Computed values

formula  system  functional  remark  C_Q(¹⁷O) [MHz]
amorphous InGaZnO4 quenched at 270 K/ps  O atom (bonded to 1 In and 2 Ga; 3.01 Å from the defect) at interstitial H (charge -1; as a hydroxyl; nearest metals Zn at 2.6 Å, In at 2.6 Å, In at 2.7 Å, Ga at 3.0 Å and In at 3.4 Å)  HSE06 on r²SCAN geometries  such values missed their lab check; a learned potential made the glass; metals trap two of the electrons, and in HSE06 such forms are almost never as stable as charge +1  5.30